DFT results

We ran B3LYP-D4/C-PCM with 12 explicit outer waters on aqueous [Fe(C2H8N2)3]³⁺ (octahedral, doublet, ligand bound by 6 amine N; ligand, in any protonation state: ethylenediamine) and found that its mean coordination bond length ⟨Fe–N(amine)⟩ is 2.009 Å, its number of H-bonds donated to outer-shell waters is 8 and its number of H-bonds accepted by the solute from the outer waters is 0.00.